Computed values

Formula & Case & Theory & Remark & Result \\
\hline
amorphous In-Ga-Zn oxide (In:Ga:Zn = 1:3:2) & O atom (bonded to 3 Ga; 3.76 Å from the defect) at interstitial H (charge +1; as a hydroxyl; nearest metals Ga at 2.4 Å, Zn at 2.6 Å, Ga at 2.7 Å, Ga at 2.9 Å and Zn at 3.0 Å) & HSE06 on r2SCAN geometries & such values missed their lab check; a learned potential made the glass & C_Q (e²qQ/h) of ¹⁷O 4.85 MHz \\
indium gallium oxide (amorphous, 2 In per 1 Ga) & O atom (bonded to 2 In and 2 Ga at 1.90 to 2.30 Å), pristine structure from quench run 4 & LAK on r2SCAN geometries & such values missed their lab check; a learned potential made the glass & C_Q (e²qQ/h) of ¹⁷O 2.88 MHz \\
amorphous In-Ga oxide (In:Ga = 1:2) & O atom (neighbours Ga at 1.75 Å (which has 3 O), In at 2.15 Å (5 O), In at 2.26 Å (7 O); 2.79 Å from the defect) at an O vacancy (charge +2; the missing O was bonded to 2 Ga; nearest metals Ga at 2.2 Å, Ga at 2.7 Å, Ga at 2.9 Å, In at 3.4 Å and In at 3.5 Å) & HSE06 on r2SCAN geometries & such values missed their lab check; a learned potential made the glass & C_Q (e²qQ/h) of ¹⁷O 7.00 MHz; electric field gradient asymmetry parameter 0.56 \\
indium gallium oxide (amorphous, 1 In per 5 Ga) & O atom (bonded to 1 In and 2 Ga; 3.36 Å from the defect) at interstitial H (charge -1; as a hydroxyl; nearest metals Ga at 2.5 Å, Ga at 2.5 Å, Ga at 2.6 Å, Ga at 2.6 Å and Ga at 2.9 Å) & r2SCAN meta-GGA & such values missed their lab check; a learned potential made the glass; metals trap two of the electrons, and in HSE06 such forms are almost never as stable as charge +1; includes a lasting rearrangement of the glass & C_Q (e²qQ/h) of ¹⁷O 4.89 MHz; electric field gradient asymmetry parameter 0.31 \\
non-crystalline Ga₂O₃ & O atom (bonded to 3 Ga; 3.90 Å from the defect) at interstitial H (charge -1; as H on metal; nearest metals Ga at 1.5 Å, Ga at 2.2 Å, Ga at 2.7 Å, Ga at 2.8 Å and Ga at 2.9 Å) & HSE06 on r2SCAN geometries & such values missed their lab check; a learned potential made the glass; usually not the lowest form at this charge & C_Q (e²qQ/h) of ¹⁷O 3.38 MHz \\
indium zinc oxide (amorphous, 5 In per 1 Zn) & O atom (bonded to 4 In; 3.03 Å from the defect) at an O vacancy (charge +2; the missing O was bonded to 4 In; nearest metals In at 2.4 Å, In at 2.4 Å, In at 2.5 Å, In at 2.6 Å and Zn at 3.7 Å) & HSE06 on r2SCAN geometries & such values missed their lab check; a learned potential made the glass & C_Q (e²qQ/h) of ¹⁷O 3.43 MHz \\
gallium zinc oxide (amorphous, 1 Ga per 1 Zn) & O atom (bonded to 2 Ga and 1 Zn at 1.81 to 1.98 Å), pristine structure from quench run 7 & LAK on r2SCAN geometries & such values missed their lab check; a learned potential made the glass & C_Q (e²qQ/h) of ¹⁷O -4.28 MHz \\
amorphous InGaZnO_x (In/Ga/Zn molar ratio 2/1/2) & O atom (neighbours Ga at 1.88 Å (which has 4 O), In at 2.06 Å (4 O), In at 2.23 Å (6 O); 1.68 Å from the defect) at an O vacancy (charge +2; the missing O was bonded to 1 In, 1 Ga and 1 Zn; nearest metals Ga at 1.9 Å, Zn at 2.0 Å, In at 2.6 Å, Ga at 3.3 Å and Ga at 3.3 Å) & r2SCAN meta-GGA & such values missed their lab check; a learned potential made the glass; includes a lasting rearrangement of the glass & C_Q (e²qQ/h) of ¹⁷O 4.76 MHz; electric field gradient asymmetry parameter 0.24 \\
gallium zinc oxide (amorphous, 5 Ga per 1 Zn) & O atom (bonded to 3 Ga at 1.86 to 1.93 Å) (the lower in coupling of 2 such), pristine structure from quench run 7 & r2SCAN with semicore states & such values missed their lab check; a learned potential made the glass & C_Q (e²qQ/h) of ¹⁷O 3.10 MHz \\
amorphous InGaZnO_x (In/Ga/Zn molar ratio 2/1/3) & O atom (bonded to 4 In; 4.00 Å from the defect) at an O vacancy (charge 0; the missing O was bonded to 3 In and 1 Zn; nearest metals In at 1.9 Å, Zn at 2.3 Å, In at 2.4 Å, In at 2.5 Å and Zn at 2.8 Å) & r2SCAN meta-GGA & such values missed their lab check; a learned potential made the glass; it may ionize in a larger cell & C_Q (e²qQ/h) of ¹⁷O -2.01 MHz; electric field gradient asymmetry parameter 0.59 \\
amorphous InGaZnO4 & O atom (bonded to 2 In and 1 Zn; 2.74 Å from the defect) at an O vacancy (charge +2; the missing O was bonded to 2 Ga and 1 Zn; nearest metals Zn at 2.1 Å, Ga at 2.4 Å, Zn at 2.9 Å, Ga at 2.9 Å and In at 3.1 Å) & LAK on r2SCAN geometries & such values missed their lab check; a learned potential made the glass & C_Q (e²qQ/h) of ¹⁷O 5.29 MHz \\
non-crystalline In₂O₃ & O atom (bonded to 3 In at 2.01 to 2.11 Å), pristine structure from quench run 7 & r2SCAN with semicore states & such values missed their lab check; a learned potential made the glass & C_Q (e²qQ/h) of ¹⁷O 5.10 MHz \\
gallium zinc oxide (amorphous, 1 Ga per 2 Zn) & O atom (bonded to 3 Zn; 3.20 Å from the defect) at an O vacancy holding one H (charge -1; as H on metal; the missing O was bonded to 1 Ga and 3 Zn; nearest metals Zn at 1.7 Å, Ga at 1.9 Å, Zn at 1.9 Å, Zn at 2.0 Å and Zn at 3.5 Å) & r2SCAN meta-GGA & such values missed their lab check; a learned potential made the glass; it may ionize in a larger cell; metals trap two of the electrons, and in HSE06 such forms are almost never as stable as charge +1 & C_Q (e²qQ/h) of ¹⁷O 4.39 MHz; electric field gradient asymmetry parameter 0.13 \\
amorphous In-Ga-Zn oxide (In:Ga:Zn = 1:1:4) & O atom (bonded to 1 Ga and 3 Zn at 1.79 to 2.43 Å), defect-free, quenched sample 5 & r2SCAN with semicore states & such values missed their lab check; a learned potential made the glass & C_Q (e²qQ/h) of ¹⁷O 3.69 MHz \\
amorphous InGaZnO_x (In/Ga/Zn molar ratio 1/3/6) & O atom (bonded to 1 In, 1 Ga and 1 Zn; 3.16 Å from the defect) at an O vacancy (charge 0; the missing O was bonded to 1 Ga and 3 Zn; nearest metals Ga at 1.6 Å, Zn at 1.7 Å, Zn at 1.8 Å, Zn at 2.7 Å and Zn at 3.0 Å) & LAK on r2SCAN geometries & such values missed their lab check; a learned potential made the glass & C_Q (e²qQ/h) of ¹⁷O 5.01 MHz \\
amorphous In-Ga-Zn oxide (In:Ga:Zn = 2:3:1) & O atom (bonded to 2 Ga and 2 Zn; 3.09 Å from the defect) at interstitial H (charge +1; as a hydroxyl; nearest metals In at 2.5 Å, In at 2.6 Å, In at 2.8 Å, In at 2.9 Å and Ga at 3.1 Å) & HSE06 on r2SCAN geometries & such values missed their lab check; a learned potential made the glass & C_Q (e²qQ/h) of ¹⁷O 3.81 MHz \\